Crystal & Space group & Case & Theory & θ$_D$^el [K] & lab value \\
\hline
Pd3Ag2Cu2 & C2/m & - & DFT (r2SCAN) & 271.1 & - \\
WRh & Pmma & - & hybrid DFT (HSE06) & 441.3 & - \\
GaIn$_4$P$_4$Sb & Imm2 & - & DFT (PBEsol) & 274.4 & - \\
Al$_2$GaZr & P4/mmm & - & DFT (r2SCAN) & 435.0 & - \\
Zn$_3$Ta & P$\bar{6}$m2 & - & DFT (r2SCAN) & 276.7 & - \\
ZrKTe$_2$ & R3m & - & DFT (PBEsol) & 213.1 & - \\
SiGe & Pmma & - & DFT (LDA) & 445.2 & - \\
TaAlO$_4$ & Cmcm & - & DFT (PBEsol) & 407.6 & - \\
Mg2TiS4 & P-3m1 & - & DFT (r2SCAN) & 356.5 & - \\
GaAlNiY & Cmc2$_1$ & - & hybrid DFT (HSE06) & 406.8 & - \\
PtRh$_5$TaTi & Pmm2 & - & hybrid DFT (HSE06) & 476.8 & - \\
ordered K$_{0.25}$Rb$_{0.75}$I & Cmmm & - & DFT (PBEsol) & 114.2 & - \\
GeTe & P6$_3$/mmc & - & DFT (PBEsol) & 235.8 & GeTe (R3m): Debye temperature 166 K (calorimetric, low-temperature limit) \\
TiSrF$_6$ & R$\bar{3}$m & - & DFT (r2SCAN) & 346.1 & - \\
In3GaAs3Sb & Amm2 & - & DFT (r2SCAN) & 249.8 & - \\
NiSe2 & Pbca & on the lattice of PdSe2 & DFT (PBEsol) & 196.0 & unstrained NiSe2 (Pa-3): Debye temperature 297 K (calorimetric, near 0 K, from T^3 law) \\
AgAu$_3$La$_4$ & Pmm2 & - & DFT (PBEsol) & 127.1 & - \\
MgLaCa & I4mm & - & DFT (PBEsol) & 206.9 & - \\
TaKSe$_2$ & P6$_3$/mmc & - & optB88-vdW & 284.2 & - \\
W$_2$HfN$_3$ & P2$_1$/m & - & DFT (r2SCAN) & 477.2 & - \\
MgCdZnSe3 & Imm2 & - & DFT (r2SCAN) & 231.4 & - \\
SnGe$_4$C & Cm & - & PET-OMAD-S (machine-learned potential) & 318.3 & - \\
WZ InP & - & - & DFT (PBEsol) & 292.4 & InP (F-43m): Debye temperature 425 K \\
CsMnBr3 & Pm-3m & - & PET-OMat-S (machine-learned potential) & 186.8 & - \\
LuLiTe$_2$ & R$\bar{3}$m & - & DFT (PBEsol) & 207.2 & - \\
CdLi$_2$SiS$_2$Te$_2$ & C2 & at the lattice parameters of Li$_2$ZnSiS$_2$Te$_2$ & DFT (PBEsol) & 197.6 & - \\
Cs$_6$H$_2$ClF$_3$ & Cm & - & DFT (PBEsol) & 150.4 & - \\
MgZr3Ir2NiIn2 & Amm2 & - & DFT (PBEsol) & 293.9 & - \\
VTaTi$_2$Ge$_2$ & Immm & - & DFT (PBEsol) & 395.2 & - \\
PbSrO$_2$ & P$\bar{3}$m1 & - & DFT (PBEsol) & 240.8 & - \\
Ga6N2P3As & P3m1 & - & DFT (PBEsol) & 405.6 & - \\
VMnLi$_4$As$_3$O$_{12}$ & P1 & - & SOGGA & 436.2 & - \\